First-principles data

1. Mo2CoNiSi2 [No. 166]: PET-OMat-S (machine-learned potential) lowest optical phonon at the zone centre (negative if imaginary) 124.5 cm⁻¹
2. AgGaO2 [P63/mmc], on the lattice of AgAlO2: PBEsol lowest optical phonon at the zone centre (negative if imaginary) 14.55 cm⁻¹, mean electronic relative permittivity 6.370, long-wavelength refractive index (mean over directions) 2.524, birefringence (extraordinary less ordinary index) -0.243
3. PbBrI [P3m1], +1.6% biaxial strain in the (0001) plane, other dimensions held: LDA lowest optical phonon at the zone centre (negative if imaginary) 74.18 cm⁻¹
4. In2GaAs3 [No. 156], fixed In2GaP3 cell: PET-OMat-S (machine-learned potential) lowest optical phonon at the zone centre (negative if imaginary) 25.52 cm⁻¹